First-principles data

rhombohedral KInO2 (R-3m, no. 166) | r²SCAN | shear modulus 54 GPa | Young's modulus 139 GPa
A15 V3Pt (Pm-3n), (111) surface | r²SCAN | surface energy 2.9 J/m²
mullite-type Bi2Al4O9(010) | r²SCAN | semilocal ionisation energy 5.84 eV | semilocal electron affinity 2.53 eV
orthorhombic Pd4PtIn2Al (Pbam, no. 55) | r2SCAN+rVV10 | shear modulus 48 GPa | Young's modulus 131 GPa
Ba4Pm2Cu5TaO14 (P4/mbm), (101) surface | r²SCAN | surface energy 1.3 J/m²
BaRuO3 (Pmn21) | r²SCAN | calculated band gap 0.5 eV
rhombohedral InSBr (R3m, no. 160) | HSE06+D3, of the electrons alone, at long wavelengths | refractive index 2.214 | birefringence 0.282
cubic LiRhZnGe (F-43m, no. 216) | r2SCAN+rVV10 | bulk modulus 130 GPa